First-principles data

CoOsF₆ (112̄0) in R3̄, 7.8 Å film by r2SCAN meta-GGA => mean distance to the nearest neighbour 1.897 Å, distance between the film's outermost nuclei 7.768 Å, shortest distance between two atoms 1.799 Å
Ba₅SnS₆ (010) in C2/m, 6.6 Å film by HSE06 hybrid DFT => mean distance to the nearest neighbour 3.038 Å, distance between the film's outermost nuclei 4.206 Å, shortest distance between two atoms 2.984 Å
CaNiPN in P4/nmm, (100) surface, 10.9 Å film by r2SCAN meta-GGA => mean distance to the nearest neighbour 1.948 Å, distance between the film's outermost nuclei 9.225 Å, shortest distance between two atoms 1.605 Å
beta-OsP₄ (001) in P1̄, 11.7 Å film by r2SCAN meta-GGA => mean distance to the nearest neighbour 2.220 Å, distance between the film's outermost nuclei 10.78 Å, shortest distance between two atoms 2.183 Å
BaAl2Ge2 in I4/mmm, (101) surface, 12.1 Å film by DFT (PBEsol) => mean distance to the nearest neighbour 2.737 Å, distance between the film's outermost nuclei 10.97 Å, shortest distance between two atoms 2.499 Å
Zr₄AgZn (110) in P4/mmm, 4.6 Å film by r2SCAN meta-GGA => mean distance to the nearest neighbour 2.847 Å, distance between the film's outermost nuclei 3.081 Å, shortest distance between two atoms 2.845 Å
Ta₂RuPt (100) in I4/mmm, 8.1 Å film by r2SCAN meta-GGA => mean distance to the nearest neighbour 2.714 Å, distance between the film's outermost nuclei 6.126 Å, shortest distance between two atoms 2.679 Å
Ti₄C₃Bi (112̄0) in R3̄m, 6.3 Å film by r2SCAN meta-GGA => mean distance to the nearest neighbour 2.138 Å, distance between the film's outermost nuclei 5.708 Å, shortest distance between two atoms 1.946 Å
In₄GaPSb₄ (010) in Cm, 6.7 Å film by r2SCAN meta-GGA => mean distance to the nearest neighbour 2.652 Å, distance between the film's outermost nuclei 5.185 Å, shortest distance between two atoms 2.524 Å
Ti₅Co₄Cu (110) in P4/mmm, 8.3 Å film by r2SCAN meta-GGA (remark: doubtful) => mean distance to the nearest neighbour 2.488 Å, distance between the film's outermost nuclei 6.537 Å, shortest distance between two atoms 2.387 Å
Sc₆IrSb₂ (101̄0) in P6̄2m, 6.6 Å film by r2SCAN meta-GGA => mean distance to the nearest neighbour 2.772 Å, distance between the film's outermost nuclei 4.692 Å, shortest distance between two atoms 2.640 Å
tetragonal CsAuBr₃ perovskite (100), 3.8 Å film by r2SCAN meta-GGA => mean distance to the nearest neighbour 2.695 Å, distance between the film's outermost nuclei 3.473 Å, shortest distance between two atoms 2.392 Å
AlGaN2 in P3m1, (11-20) surface, 4.7 Å film by r2SCAN meta-GGA => mean distance to the nearest neighbour 1.842 Å, distance between the film's outermost nuclei 3.268 Å, shortest distance between two atoms 1.779 Å
HfTiBi (001) in Pnma, 9.1 Å film by r2SCAN meta-GGA => mean distance to the nearest neighbour 2.911 Å, distance between the film's outermost nuclei 7.837 Å, shortest distance between two atoms 2.872 Å
Hf₆CuTe₂ (101̄0) in P6̄2m, 13.0 Å film by r2SCAN meta-GGA => mean distance to the nearest neighbour 2.783 Å, distance between the film's outermost nuclei 11.21 Å, shortest distance between two atoms 2.591 Å
Ru2Rh2NiAl5, (110) film, about 8 Å thick, with Ir for the outermost Ru by DFT (PBEsol) => mean distance to the nearest neighbour 2.508 Å, height between the outermost atoms 6.424 Å, distance from a replaced site to the nearest atom of the rest of the film 2.495 Å